Calculated properties

[DFT (r2SCAN)] orthorhombic PrCoGe2 (space group Cmcm), (131) slab: adsorption energy of the undissociated CH4 molecule with the r²SCAN meta-GGA = -0.21 eV
[r2SCAN+rVV10] cubic Sr2MnGeO6 (space group Fm-3m): maximum local magnetic moment = 2.43 Bohr magnetons, saturation magnetization = 0.00 T, energy change from FM to the most stable non-FM ordering = -18.6 meV per magnetic atom
[DFT (r2SCAN)] hexagonal Ti2TaPbC2 (space group P6_3/mmc): atomic volume = 14.0 Å^3/atom
[r2SCAN+rVV10] triclinic CuIn5Al4F30 (space group P-1): shear modulus = 39 GPa, Young's modulus E = 90 GPa
[DFT (r2SCAN)] triclinic GaVO4 (space group P-1): magnetization M = 0.00 μB per atom
[DFT (r2SCAN)] trigonal BeB2N2 (space group P3m1): atomic volume = 6.5 Å^3/atom
[DFT (r2SCAN)] orthorhombic Fe2CoSn3 (space group Cmmm), (110) slab: specific surface energy = 0.91 J m-2
[DFT (r2SCAN)] tetragonal RuSi (space group I4/mmm): shear modulus = 113 GPa, Young's modulus E = 293 GPa
[DFT (r2SCAN)] Ca2Al6O11 (space group C2/m), (100) surface: specific surface energy = 1.31 J m-2
[DFT (r2SCAN)] monoclinic Co2SiP (space group P2_1/m), (101) slab, ISPIN = 1: vacuum work function = 5.31 eV
[hybrid DFT (HSE06)] tetragonal Mg3Zn3Te4Se2 (space group P-4m2): calculated band-gap energy = 2.30 eV
[DFT (r2SCAN)] cubic CePd3S4 (space group Pm-3n): atomic volume = 19.0 Å^3/atom
[DFT (r2SCAN)] triclinic CeHf7O16 (space group P1): incompressibility = 212 GPa
[r2SCAN+U] orthorhombic K2LiMgMnO4 (space group Fddd): atomic volume = 15.4 Å^3/atom
[r2SCAN+rVV10] TaSe (space group R-3m): formation energy from the elements = -0.69 eV atom⁻¹
[r2SCAN+rVV10] Cs2Ru8Ir4Al7Ge3Si2 (space group I4/mmm): incompressibility = 72 GPa